{"formula": "electron-impact ion-pair formation from gas-phase PdO2 giving PdO⁺ and O⁻", "xc": "PBE0-D3(BJ)//ωB97X-D3(BJ)", "remark": "not checked against measurements; a ground state's spin is unsure", "thermochemical threshold at 0 K [eV]": 10.10}
{"formula": "gas-phase dissociative ionization e⁻ + AlCl3(NHMe2) → AlCl3⁺ + HNMe2 + 2 e⁻", "xc": "r2SCAN-D4//ωB97X-D3(BJ)", "remark": "not checked against measurements", "thermochemical threshold at 0 K [eV]": 12.98}
{"formula": "gas-phase dipolar dissociation e⁻ + Mo(C6H6)2 → Mo(C6H6)⁻ + C6H6⁺ + e⁻", "xc": "B2GP-PLYP-D3(BJ)//ωB97X-D3(BJ)", "remark": "not checked against measurements", "thermochemical threshold at 0 K [eV]": 12.36}
{"formula": "gas-phase dissociative electron attachment e⁻ + Ru(CO)4(CNMe) → Ru(CO)3(CNMe)⁻ + CO", "case": "CNMe: methyl isocyanide", "xc": "ωB97M-V//ωB97X-D3(BJ)", "remark": "not checked against measurements", "thermochemical threshold at 0 K [eV]": 0.19}
{"formula": "the gas-phase dissociative electron attachment e⁻ + SiH2Br2 → SiH2Br⁻ + Br", "xc": "r2SCAN-D4//ωB97X-D3(BJ)", "remark": "not checked against measurements", "thermochemical threshold at 0 K [eV]": 2.02}
{"formula": "dissociative electron ionisation of an isolated SnCl3(OAc) molecule into SnCl2(OAc)⁺, atomic chlorine and 2 outgoing electrons", "xc": "ωB97M-V//ωB97X-D3(BJ)", "remark": "not checked against measurements", "thermochemical threshold at 0 K [eV]": 11.13}
{"formula": "the gas-phase dissociative electron attachment e⁻ + Ru(allyl)I(CO)2 → RuI(CO)2⁻ + allyl", "xc": "r2SCAN-D4//ωB97X-D3(BJ)", "remark": "not checked against measurements", "thermochemical threshold at 0 K [eV]": -0.43}
{"formula": "electron-impact ion-pair formation from gas-phase CH2FCF3 giving CF3CHF⁺ and H⁻", "case": "parent molecule: 1,1,1,2-tetrafluoroethane", "xc": "r2SCAN-D4//ωB97X-D3(BJ)", "remark": "not checked against measurements", "thermochemical threshold at 0 K [eV]": 13.13}
{"formula": "gas-phase ion-pair formation e⁻ + Mg(NEt2)(OH) → Mg(OH)⁻ + NEt2⁺ (rearranged) + e⁻", "xc": "r2SCAN-D4//ωB97X-D3(BJ)", "remark": "not checked against measurements", "thermochemical threshold at 0 K [eV]": 6.98}
{"formula": "gas-phase ion-pair formation e⁻ + MoPhCl5 → MoCl5⁻ + Ph⁺ + e⁻", "xc": "PBE0-D3(BJ)//ωB97X-D3(BJ)", "remark": "not checked against measurements", "thermochemical threshold at 0 K [eV]": 4.89}
{"formula": "dissociative electron attachment to gas-phase AlCl3(NH3) giving AlCl2(NH3)⁻ (a weakly bound complex of fragments) + Cl", "xc": "ωB97M-V//ωB97X-D3(BJ)", "remark": "not checked against measurements", "thermochemical threshold at 0 K [eV]": 3.90}
{"formula": "gas-phase dissociative ionization e⁻ + AlCl2(dmp) → AlCl2 + dmp⁺ (rearranged) + 2 e⁻", "case": "dmp: 3-dimethylaminopropyl", "xc": "B2GP-PLYP-D3(BJ)//ωB97X-D3(BJ)", "remark": "not checked against measurements", "thermochemical threshold at 0 K [eV]": 9.66}